Calculated properties

crystal & space group & system & theory & ionization potential (IP) [eV] \\
\hline
HgZnSSe(11-20) surface & P3m1 & 10.1-Å-thick slab & hybrid DFT (HSE06) & 6.05 \\